* vanadium metal (V) (Im-3m, cubic), under [111] uniaxial tensile stress: DFT (r2SCAN) (remark: past the first instability in r2SCAN) effective elastic modulus of the slowest sound wave at tensile strain ε = 27.5% -1.0 GPa, effective elastic modulus of the slowest sound wave at tensile strain ε = 30% -9.3 GPa, effective elastic modulus of the slowest sound wave at tensile strain ε = 35% -24.3 GPa
* KTaO3 (Pm-3m), cubic perovskite structure, in tension along [100], other stresses relaxed: DFT (r2SCAN) (remark: past the first instability in r2SCAN) effective elastic modulus of the slowest sound wave at tensile strain ε = 1% 104.9 GPa, effective elastic modulus of the slowest sound wave at tensile strain ε = 2.5% 101.1 GPa, effective elastic modulus of the slowest sound wave at tensile strain ε = 5% 94.8 GPa, effective elastic modulus of the slowest sound wave at tensile strain ε = 10% 82.9 GPa, effective elastic modulus of the slowest sound wave at tensile strain ε = 17.5% 32.6 GPa
* carborundum (SiC) (P6₃mc, hexagonal), wurtzite-type, sheared along [-12-10] on (10-10) with the remaining stresses relaxed to zero: DFT (r2SCAN) effective elastic constant of the slowest sound wave at shear strain γ = 24.5% 43.5 GPa
* vanadium disilicide (VSi₂) (P6₂22, hexagonal), C40 crystal, shear plane (0001), shear direction [-12-10], cell otherwise free to relax: DFT (r2SCAN) effective elastic constant of the slowest sound wave at shear strain γ = 19.2% 40.6 GPa
* PtAl2 (Fm-3m), fluorite-type structure, in uniaxial strain normal to (100), lateral lattice held: DFT (r2SCAN) effective elastic modulus of the slowest sound wave at tensile strain ε = 24% 4.8 GPa
* nickel trialuminide (NiAl₃) (Pnma, orthorhombic), Fe3C type, c < a < b setting, pulled along [010] with all other stress components zero: DFT (r2SCAN) effective elastic modulus of the slowest sound wave at tensile strain ε = 7.5% 21.9 GPa, effective elastic modulus of the slowest sound wave at tensile strain ε = 10% 7.1 GPa
* niobium trialuminide (NbAl₃) (I4/mmm, tetragonal), D0₂₂, shear (010)/[100], all other stress components relaxed: DFT (r2SCAN) effective elastic constant of the slowest sound wave at shear strain γ = 24.5% 12.8 GPa
* scandium(III) nitride (ScN) (Fm-3m, cubic), pure shear stress on the (001) plane in the [110] direction: DFT (r2SCAN) (remark: past the first instability in r2SCAN) effective elastic constant of the slowest sound wave at shear strain γ = 21% 31.8 GPa
* vanadium trialuminide (VAl₃) (I4/mmm, tetragonal), tI8 D0₂₂, stretched along [110] under uniaxial stress: DFT (r2SCAN) effective elastic modulus of the slowest sound wave at tensile strain ε = 15% 32.4 GPa
* cadmium monosulfide (CdS) (F-43m, cubic), pure shear stress on the (111) plane in the [1-10] direction: DFT (r2SCAN) effective elastic constant of the slowest sound wave at shear strain γ = 31.5% 1.6 GPa
* Ni₂Al₃ (P-3m1, trigonal), D5₁₃ structure, (11-20)[0001] shear, all other stress components relaxed: DFT (r2SCAN) (remark: the indices depend on the axes' setting, which may be turned 180° about c from the usual one) effective elastic constant of the slowest sound wave at shear strain γ = 17.5% 33.7 GPa
* cobalt metal (Co) (P6₃/mmc, hexagonal), triaxial tension, σ_1 = σ_2 = σ_3: DFT (PBEsol) (remark: past the first instability in PBEsol) lowest acoustic tensor eigenvalue ρv² at 8% average linear strain 46.8 GPa, lowest acoustic tensor eigenvalue ρv² at 12% average linear strain 29.3 GPa